Simulation summary

ωB97M-V//r²SCAN+rVV10 predicts that EtOH adsorbed on hydroxylated monoclinic ZrO2(001), with 7.5 bridging OH per nm² (undissociated, 0.93 molecules/nm²) (remark: not checked against measurements) has an adsorption energy E_ads (negative = exothermic) of -1.16 eV. rev-vdW-DF2 gives SiH₂I₂ on Si-terminated tetragonal MoSi₂(112) with 2.4 (CH₃)₃CN nm⁻² preadsorbed (cell cross-section 1.65 nm^2) (remark: this method missed its lab check on clean surfaces) an E_ads (negative if bound) of -0.43 eV. RPBE//rev-vdW-DF2 gives Al(CH3CH(CH2)CH3)3 adsorbed on Al/Sc-terminated Al3Sc(111) precovered with 6.9 Br per nm² (2.03 nm² cell) (remark: the same calculation in rev-vdW-DF2 missed its lab check on clean surfaces) an E_ads (negative if bound) of 0.62 eV. HSE06-D3//r²SCAN+rVV10 predicts that SiMe3Cl adsorbed on GaN(0001), with three Cl for every four top Ga atoms (coverage 0.95 per nm², intact) (remark: not checked against measurements; the slab has an unscreened polarization field) has an adsorption energy E_ads (negative = exothermic) of -0.45 eV.